DFT results

[r2SCAN+rVV10] Ba2ReO5(CN) (Pm): magnetic moment = 0.0 μB per atom
[an independent-particle absorption spectrum (r2SCAN+rVV10, shifted to HSE06's gap)] NaIBr2 (R-3m): electronic permittivity by independent particles = 4.04, spread of the onset of absorption between polarisations = 0.40 eV, computed height of the onset of absorption above the band gap = 0.65 eV
[r2SCAN+D4, averaged at 300 K] BC6N (P2221): mean hole mass = 0.50 mₑ
[phonons alone in PBEsol, at 300 K] Cu6Sb (P4/mmm): mean free path of electrons at 300 K = 13.1 nm
[rev-vdW-DF2] LiAl(CN2)2 (C2/m): volume = 10 Å³ per atom
[G0W0 with spin-orbit coupling] KBiO2 (C2/c): computed band gap = 3.2 eV
[PBEsol] CaTi2Al14Si6 (Fd-3m), wavelength: 555, thickness: 10: yellowness b* = 2, chroma C* = 3, share of sunlight that a flat surface absorbs = 20 %, transmittance of daylight through a film 10 nm thick = 13 %, width of the hyperbolic range of photon energy = 0.00 eV, contrast of the reflectance between polarisations at 555 nm = 0 points
[phonons alone in r2SCAN, at 300 K] La2MgSi2Te2 (R-3m): mean free path of electrons at 300 K in r2SCAN = 7.3 nm
[DD-RSH-CAM with spin-orbit coupling] Ge2Se3Cl2 (Imm2): computed excess of the least direct gap over the band gap by DD-RSH-CAM = 0.00 eV
[strained cells' levels (r2SCAN, without spin-orbit coupling)] Cs3Bi2Br9 (P-3m1), temperature: 300, bands: hse06, carriers: holes, doping: 19: holes' deformation potential = 1.5 eV
[PBEsol] LiZnAl2 (P4/mmm): volume = 15 Å³ per atom
[r2SCAN+rVV10] WTeO5 (P21): volume = 14 Å³ per atom
[r2SCAN+rVV10] Ca2Cu (Pnma): density = 2.64 g/cm³, energy above competing phases = -5 meV/atom, cohesive energy = 2.92 eV/atom, states at Fermi level = 0.70 per eV per atom
[r2SCAN+rVV10] Nd5Sb3 (P63/mcm): volume = 30 Å³ per atom
[isotropic Eliashberg theory in PBEsol] Ti2MoB2 (P4/mbm): superconducting temperature by isotropic Eliashberg theory = 0.2 K
[r2SCAN, of the electrons alone, at long wavelengths] CsNaO2 (P63/mmc): refractive index = 1.703, birefringence = 0.193
[r2SCAN] SrMg2Ag2 (I4/mmm): resistivity at 300 K of a square wire 8 nm wide in r2SCAN = 19.7 μΩ cm
[r2SCAN] Ni3InSnS2 (R-3m): phonon-limited resistivity at 300 K along the best direction in r2SCAN = 18.47 μΩ cm, ratio of the highest to the lowest resistivity by direction in r2SCAN = 3.12, phonon-limited resistivity at 77 K by Ziman's formula in r2SCAN = 3.84 μΩ cm, rise of the phonon-limited resistivity with temperature at 300 K in r2SCAN = 0.37 % per K, Drude lifetime of the electrons at 300 K = 14.0 fs, plasma energy in r2SCAN = 3.82 eV
[r2SCAN] Na2BiCuCl6 (R3): formation energy = -1.4 eV per atom
[r2SCAN] PbTiGeO5 (P1): density = 6.61 g/cm³, energy above competing phases = 2 meV/atom, cohesive energy = 5.48 eV/atom
[PBEsol] NaSnCl3 (R3c): largest longitudinal piezoelectric stress coefficient = 1.34 C/m², hydrostatic piezoelectric coefficient = 63.5 pC/N, largest coupling of a longitudinal thickness vibration = 38.5 %, least principal strain coefficient in a field along the polar axis = 17.3 pC/N, largest coupling of a shear thickness vibration = 48.0 %, largest transverse coefficient e31,f of a clamped film = 1.11 C/m²
[r2SCAN+rVV10] KGe5As5P2 (C2/m): volume = 24 Å³ per atom
[r2SCAN] K2(NO2)I (Cm): formation energy = -1.2 eV per atom
[derived from HSE06 and from r2SCAN's bands fitted to HSE06's (with spin-orbit coupling)] K2TiWN4 (I-4), temperature: 300, bands: hse06, carriers: holes, doping: 19: computed band gap with spin-orbit coupling = 2.95 eV